Simulation summary

amorphous InGaZnO4, O atom (of a hydroxyl; neighbours Zn at 1.98 Å (which has 4 O), In at 2.32 Å (6 O), In at 2.37 Å (7 O); H at 0.990 Å; 0.99 Å from the defect) at interstitial H (charge -1; as a hydroxyl; nearest metals In at 2.6 Å, Zn at 2.6 Å, Ga at 2.7 Å, In at 2.7 Å and In at 2.7 Å) by HSE06 ΔSCF on r2SCAN geometries (remark: a learned potential made the glass; metals trap two of the electrons, and in HSE06 such forms are almost never as stable as charge +1; without the cell's charged background, about 0.2 eV higher per unit of positive charge) → ΔE_B(O 1s) with respect to the pristine-film O average -0.04 eV
amorphous Al2O3 on amorphous SiO2, O atom (bonded to 1 Si at 1.61 Å and 1 Al at 1.74 Å with an angle of 132°; 5.3 Å from the defect's centre; 0.5 Å into the amorphous Al2O3 from the interface) at an O vacancy (charge 0; 0.6 Å into the amorphous Al2O3 from the interface) in a stack by r2SCAN ΔSCF on HSE06 geometries (remark: atoms' shifts narrowly missed their lab check; one small model of the interface) → ΔE_B(O 1s) relative to the same atom in the defect-free system 0.00 eV
monoclinic HfO₂(010) sandwiched between TiN(001) electrodes with an excess of 3.7 O atoms/nm², O atom (bonded to 4 Hf at 2.09 to 2.50 Å; 4.6 Å into the monoclinic HfO2(010) from the electrode's outer plane) in a stack by PBEsol ΔSCF on r2SCAN geometries (remark: atoms' shifts narrowly missed their lab check; one small model of the interface; the shift's zero is unsure by a few tenths of an eV) → O 1s core-level shift with respect to the mean binding energy 3–5.5 Å from the metal in m-HfO₂(010) 0.06 eV, initial-state contribution to the O 1s core-level shift relative to the mean line position 3 to 5.5 Å from the metal in monoclinic HfO₂(010) 0.04 eV, screening part of the O 1s CLS vs. the mean line in m-HfO₂(010) at 3–5.5 Å from the metal 0.02 eV
amorphous HfO₂ film on amorphous InGaZn₄O₇, O atom (bonded to 2 Zn at 2.02 to 2.12 Å, 1 Hf at 2.10 Å and 1 In at 2.34 Å; 2.7 Å from the defect's centre; 1.0 Å into the amorphous InGaZn4O7 from the interface) at an O vacancy with added F (charge +1; 0.3 Å into the amorphous InGaZn4O7 from the interface) in a stack by HSE06 ΔSCF (remark: atoms' shifts narrowly missed their lab check; one small model of the interface) → ΔE_B(O 1s) relative to the same atom in the defect-free system 0.49 eV
amorphous SiO2 with 4.1 Si-CH3 per nm², O atom (in O4Ru; bonded to Ru, and to C of the surface) of reacted RuO4 (turned into CH3O4Ru (with CH3 from the slab, on Si)), coverage 0.69 per nm² by r2SCAN ΔSCF on r2SCAN+rVV10 geometries (remark: not checked against measurements; one small patch, and a learned potential made the glass; other products may be lower; less sure, as electrons probably drifted into a level that the hole pulls down) → O 1s XPS chemical shift referenced to the O atom bonded to Ru in the free RuO₄ molecule -1.76 eV, final-state contribution to the O 1s core-level shift relative to O bonded to Ru in gas-phase RuO₄ -0.42 eV
α-tin monoxide, Hᵢ-Hᵢ complex, charge 0, atom: O with 4 Sn at 2.19 to 2.25 Å, 2.3 Å from the defect by HSE06 ΔSCF on r2SCAN geometries (remark: such values missed their lab check) → O 1s core-level shift (CLS) referenced to the ideal bulk crystal -0.09 eV
amorphous oxide with a metal composition of In:Ga:Zn = 4:1:1, O atom (neighbours Zn at 1.93 Å (which has 4 O), In at 2.07 Å (5 O), In at 2.16 Å (5 O); 2.56 Å from the defect) at interstitial H (charge -1; as H on metal; nearest metals In at 1.9 Å, Zn at 2.0 Å, In at 2.0 Å, Ga at 3.2 Å and In at 3.5 Å) by LAK ΔSCF on r2SCAN geometries (remark: not checked against measurements; a learned potential made the glass; usually not the lowest form at this charge; without the cell's charged background, about 0.2 eV higher per unit of positive charge) → ΔE_B(O 1s) with respect to the pristine-film O average -0.85 eV
amorphous In-Ga-Zn oxide (In:Ga:Zn = 3:1:2), O atom (neighbours Zn at 2.01 Å (which has 5 O), In at 2.06 Å (4 O), In at 2.10 Å (6 O); 2.47 Å from the defect) at an O vacancy holding one H (charge +1; as H on metal; the missing O was bonded to 3 In and 1 Zn; nearest metals Zn at 1.8 Å, In at 2.1 Å, In at 2.5 Å, In at 2.6 Å and Zn at 3.6 Å) by LAK ΔSCF on r2SCAN geometries (remark: not checked against measurements; a learned potential made the glass; without the cell's charged background, about 0.2 eV higher per unit of positive charge) → ΔE_B(O 1s) with respect to the pristine-film O average -0.49 eV
model 2 of the SiO₂/Si(110) interface, O atom (bonded to 2 Si at 1.60 to 1.62 Å with an angle of 138°; 4.1 Å into the amorphous SiO2 from the interface) in a stack by HSE06 ΔSCF (remark: atoms' shifts narrowly missed their lab check; one small model of the interface) → O 1s XPS peak shift towards higher binding energy from the average position inside the amorphous SiO₂ -0.13 eV
Cu2O in Pn-3m, N on O's site next to a vacancy of O, charge -1, atom: O with 4 Cu at 1.84 to 1.95 Å, 3.4 Å from the defect by PBEsol ΔSCF on r2SCAN geometries (remark: such values missed their lab check; less sure, as charge may have moved towards the hole) → O 1s core-level shift (CLS) referenced to the ideal bulk crystal -0.78 eV
monoclinic hafnium oxide, S_O-V_O complex, charge 0, on the O site with 3 Hf at 2.04 to 2.14 Å, atom: O with 4 Hf at 2.09 to 2.25 Å, 3.1 Å from the defect by PBEsol ΔSCF on r2SCAN geometries (remark: such values missed their lab check) → ΔE_B(O 1s) relative to the same site in the perfect lattice 0.22 eV, O 1s core-level binding energy shift relative to the average over O sites in the perfect crystal 0.46 eV
nitrided SiO2 on Si0.75Ge0.25(110) strained to Si, O atom (bonded to 2 Si at 1.62 Å with an angle of 153°; 5.3 Å into the amorphous SiO2 from the interface) in a stack by r2SCAN ΔSCF on HSE06 geometries (remark: atoms' shifts narrowly missed their lab check; one small model of the interface) → O 1s XPS peak shift towards higher binding energy from the average position inside the amorphous SiO₂ 0.02 eV
bare W(110), O atom (bonded to 3 W of the surface; one of 2 alike) of reacted O2 (split into 2 × O (on W)), coverage 0.88 per nm² by PBEsol ΔSCF on r2SCAN+rVV10 geometries (remark: not checked against measurements; other products may be lower) → work-function-corrected O 1s binding energy shift vs. O with 2 bonded H neighbours in H₂O vapour (Φ of the adsorbate-free surface added) -4.21 eV
Hf₀.₅Zr₀.₅O₂ (orthorhombic, (100) orientation) on SiO₂ (amorphous), O atom (bonded to 1 Si at 1.68 Å, 1 Zr at 2.06 Å and 1 Hf at 2.26 Å; 2.1 Å from the defect's centre; 0.1 Å into the amorphous SiO2 from the interface) at an O vacancy (charge -1; spin moment 1 μB; 0.3 Å into the orthorhombic Hf0.5Zr0.5O2 from the interface) in a stack by HSE06 ΔSCF (remark: atoms' shifts narrowly missed their lab check; one small model of the interface; the alloy is an ordered stand-in; the mean of any spin-split line) → ΔE_B(O 1s) relative to the same atom in the defect-free system -0.93 eV
HfO2 on Ge(001), O atom (bonded to 2 Hf at 1.97 to 2.03 Å with an angle of 111°; 1.2 Å into the amorphous HfO2 from the interface) in a stack by HSE06 ΔSCF (remark: atoms' shifts narrowly missed their lab check; one small model of the interface) → O 1s XPS peak shift towards higher binding energy from the average position inside the amorphous HfO₂ -1.12 eV
bixbyite In2O3 in Ia-3, Pb on In's site, charge +1, on the In site with 6 O at 2.13 to 2.23 Å, atom: O with 1 Pb at 2.14 Å and 3 In at 2.21 to 2.26 Å, 2.1 Å from the defect by PBEsol ΔSCF on r2SCAN geometries (remark: such values missed their lab check) → O 1s core-level shift (CLS) referenced to the ideal bulk crystal 0.58 eV
amorphous oxide with a metal composition of In:Ga:Zn = 1:2:1, O atom (of a hydroxyl; neighbours Ga at 1.85 Å (which has 4 O), Zn at 1.95 Å (4 O); H at 1.008 Å; 1.01 Å from the defect) at interstitial H (charge -1; as a hydroxyl; nearest metals Zn at 2.4 Å, Ga at 2.5 Å, Zn at 2.6 Å, Ga at 2.7 Å and Zn at 2.7 Å) by r2SCAN ΔSCF (remark: a learned potential made the glass; it may ionize in a larger cell; metals trap two of the electrons, and in HSE06 such forms are almost never as stable as charge +1; without the cell's charged background, about 0.2 eV higher per unit of positive charge) → ΔE_B(O 1s) with respect to the pristine-film O average 0.38 eV
amorphous HfO2 and amorphous SiO2 between TiN(001) electrodes with 1.7 more O per nm², O atom (bonded to 2 Hf at 2.03 to 2.13 Å and 1 Ti at 2.08 Å; 2.8 Å from the defect's centre; 2.1 Å into the amorphous HfO2 from the electrode's outer plane) at an O vacancy (2.1 Å into the amorphous HfO2 from the electrode's outer plane) in a stack by r2SCAN ΔSCF (remark: atoms' shifts narrowly missed their lab check; one small model of the interface; includes a wider rearrangement of the stack; atoms move off their sites; the shift's zero is unsure by a few tenths of an eV) → O 1s BE shift (reference: mean peak position in defect-free amorphous HfO₂, 3–5.5 Å from the metal) -0.87 eV
amorphous In-Zn-O with In:Zn = 1:5, O atom (of those within 4 Å) whose 1s level changes most at an O vacancy holding one H (charge +1) by LAK ΔSCF on r2SCAN geometries (remark: not checked against measurements; a learned potential made the glass; without the cell's charged background, about 0.2 eV higher per unit of positive charge; some sites include a lasting rearrangement of the glass) → mean O 1s binding energy of 6 sites minus that of all O atoms in the defect-free film -0.01 eV, ΔBE(O 1s) relative to the O mean in the defect-free film (min of 6 sites) -0.84 eV, shift in O 1s core-electron binding energy (ΔCEBE) from the O average of the film without defects, maximum of 6 sites 0.63 eV
amorphous HfO₂ film on amorphous InGa₃Zn₂O₈, O atom (bonded to 2 Ga at 1.87 to 1.89 Å, 1 Zn at 2.13 Å and 1 In at 2.48 Å; 2.8 Å from the defect's centre; 5.0 Å into the amorphous InGa3Zn2O8 from the interface) at an O vacancy (charge +2; 2.5 Å into the amorphous InGa3Zn2O8 from the interface) in a stack by r2SCAN ΔSCF on HSE06 geometries (remark: atoms' shifts narrowly missed their lab check; one small model of the interface; includes a wider rearrangement of the stack) → O 1s CLS vs. mean BE inside defect-free a-InGa₃Zn₂O₈ 1.02 eV
distorted, bare (100) slab of cubic TaN, O atom (bonded to Ta of the surface) of reacted N2O (split into N2 (on Ta) and O (on Ta)), adsorbed at an areal density of 0.65/nm² by r2SCAN ΔSCF on r2SCAN+rVV10 geometries (remark: not checked against measurements; the thin slab distorts; the surface is metastable, as it has a lower form; the slab is probably too thin, so it may be 0.4 eV off; other products may be lower) → O 1s XPS chemical shift referenced to O bonded to N in the free N₂O molecule after addition of the adsorbate-free surface's work function -8.49 eV, initial-state contribution to the oxygen 1s chemical shift from oxygen bonded to nitrogen in N₂O vapour, corrected by adding the adsorbate-free substrate's work function -3.85 eV, final-state term of ΔBE(O 1s) vs. O bonded to N in gas-phase N₂O, after adding the work function Φ of the adsorbate-free surface -4.64 eV
Mo(110)-(2×1)-O (θ = 1/2, 3-fold hollow sites), O atom (bonded to H and C, and to 2 Mo of the surface) of intact adsorbed iPrOH, adsorbed at an areal density of 0.89/nm² by r2SCAN ΔSCF on r2SCAN+rVV10 geometries (remark: not checked against measurements) → core-level O 1s binding-energy shift (relative to O bonded to H and C in gaseous iPrOH, after adding the adsorbate-free surface's work function) 0.21 eV, initial-state part of the O 1s shift (relative to O bonded to H and C in gaseous iPrOH, after adding the adsorbate-free surface's work function) 3.32 eV, final-state (screening) part of the O 1s shift (relative to O bonded to H and C in gaseous iPrOH, after adding the adsorbate-free surface's work function) -3.11 eV
amorphous oxide with a metal composition of In:Ga:Zn = 2:2:1, O atom (neighbours Ga at 1.83 Å (which has 4 O), In at 2.24 Å (6 O), In at 2.24 Å (6 O)), quenched sample no. 2, free of defects by LAK ΔSCF on r2SCAN geometries (remark: not checked against measurements; a learned potential made the glass) → ΔE_B(O 1s) with respect to the pristine-film O average 0.03 eV
GaN(0001)–Al₂O₃ interface structure, O atom (bonded to 2 Al at 1.69 to 1.71 Å with an angle of 98°; 2.9 Å from the defect's centre; 5.1 Å into the amorphous Al2O3 from the interface at the Ga face (0001) of GaN) at an O vacancy (charge +2; 4.8 Å into the amorphous Al2O3 from the interface at the Ga face (0001) of GaN) in a stack by PBEsol ΔSCF on HSE06 geometries (remark: atoms' shifts narrowly missed their lab check; one small model of the interface; the glass has partly ordered; includes a wider rearrangement of the stack) → ΔE_B(O 1s) relative to the same atom in the defect-free system -0.45 eV, contribution of initial-state effects to the oxygen 1s XPS shift compared with the same atom without the defect -0.57 eV, final-state (screening) contribution to the O 1s binding energy shift relative to the same atom in the defect-free structure 0.12 eV